{"formula": "ZrNbGe₂Sb₂", "sg": "P4mm", "xc": "r²SCAN", "minimum optical phonon frequency ω_min at the Γ point (imaginary modes negative) [cm-1]": 98.56}
{"formula": "LiThNS", "sg": "R-3m", "xc": "PET-MAD-S 1.6 (machine-learned potential)", "formation energy per atom [eV per atom]": -2.03}
{"formula": "Se", "sg": "P3₂21", "xc": "r2SCAN+D3(BJ)", "calculated VBM–CBM gap [eV]": 1.38, "experiment": "Se (hexagonal tellurium structure): band gap = 1.8 eV (298 K)"}
{"formula": "Rb₂NaLiS₂", "sg": "P-4m2", "xc": "GGA-PBEsol", "calculated VBM–CBM gap [eV]": 2.59}
{"formula": "Ba₂Al₄Si₃Sn", "sg": "P-4m2", "xc": "HSE", "DOS near E_F (about ±0.2 eV) [states/eV per atom]": 0.314, "elastic stiffness c11 [GPa]": 61.18, "elastic stiffness c12 [GPa]": 77.29, "elastic stiffness c13 [GPa]": 34.08, "elastic stiffness c33 [GPa]": 117.5, "elastic stiffness c44 [GPa]": 37.62}
{"formula": "ZrNi₂Sn", "sg": "P6₃/mmc", "xc": "WC", "formation energy per atom [eV per atom]": -0.51}
{"formula": "Na₂MgHgF₆", "sg": "R3", "xc": "DFT-LDA", "directionally averaged hole effective mass (harmonic mean) [m_0]": 4.405, "Hill-averaged shear modulus G_H [GPa]": 22.01, "polycrystalline Young's modulus (Hill) [GPa]": 59.71, "elastic stiffness c11 [GPa]": 110.6, "elastic stiffness c12 [GPa]": 66.03}
{"formula": "LiSnAs", "sg": "R-3m", "xc": "BEEF-vdW", "atomic volume [Å3/atom]": 23.6}
{"formula": "In₂TiO₅", "sg": "Cmcm", "xc": "vdW-DF-C09", "calculated minimum direct energy gap [eV]": 2.825}
{"formula": "In4NP2As", "sg": "Cm", "xc": "MACE-MPA-0 (machine-learned potential)", "atomic volume [Å3/atom]": 24.0}
{"formula": "NaCuHgSnSe₄", "sg": "I-4", "xc": "r²SCAN", "minimum optical phonon frequency ω_min at the Γ point (imaginary modes negative) [cm-1]": 31.76}
{"formula": "Sr₂CuInO₃Se", "sg": "P4/nmm", "xc": "GGA-PBEsol", "atomic volume [Å3/atom]": 16.5}
{"formula": "HfZr₅In₃N₃", "sg": "Cm", "xc": "PET-OMat-S (machine-learned potential)", "remark": "without LO-TO splitting", "highest phonon wavenumber at q = 0 (without LO–TO splitting) [cm-1]": 495}
{"formula": "Bi₄Se₃O₄", "sg": "Amm2", "xc": "GGA-PBEsol", "atomic volume [Å3/atom]": 19.4}
{"formula": "TiRh₂Ni", "sg": "P4/mmm", "xc": "GAM", "formation energy per atom [eV per atom]": -0.50}
{"formula": "Mg₂ScIn", "sg": "P4/mmm", "xc": "PET-OMAD-S (machine-learned potential)", "atomic volume [Å3/atom]": 21.5}
{"formula": "MgZn₃S₂Se₂", "sg": "R3m", "xc": "GGA-PBEsol", "minimum optical phonon frequency ω_min at the Γ point (imaginary modes negative) [cm-1]": 43.45, "average ε_∞": 6.103, "n_avg (long-wavelength limit, mean over directions)": 2.470, "refractive index difference n_e − n_o": -0.019}
{"formula": "Rb₂NaIrCl₆", "sg": "Fm-3m", "xc": "r²SCAN", "formation energy per atom [eV per atom]": -1.63}
{"formula": "NaLuTe₂", "sg": "P-3m1", "xc": "HSE", "calculated minimum direct energy gap [eV]": 2.932}
{"formula": "Au2SnSb", "sg": "R-3m", "xc": "MACE-MPA-0 (machine-learned potential)", "atomic volume [Å3/atom]": 24.0}
{"formula": "CdSO₄", "sg": "I-4", "xc": "GGA-PBEsol", "remark": "without LO-TO splitting", "highest phonon wavenumber at q = 0 (without LO–TO splitting) [cm-1]": 1072}
{"formula": "SrRu₂GeAs", "sg": "I4mm", "xc": "GGA-PBEsol", "elastic stiffness c33 [GPa]": 118.6, "elastic stiffness c44 [GPa]": 60.56, "unscreened plasma energy averaged over polarisation directions [eV]": 3.746, "unscreened plasma energy in the basal plane [eV]": 3.334, "free-carrier plasma energy in the c direction [eV]": 4.458, "mean ρ_0 × λ over crystal directions [10⁻¹⁶ Ω m²]": 16.91}
{"formula": "LaIrRh", "sg": "Imma", "xc": "r²SCAN", "atomic volume [Å3/atom]": 18.9}
{"formula": "Zr₂TiSiO₈", "sg": "Imm2", "xc": "PBEsol0", "calculated minimum direct energy gap [eV]": 4.691}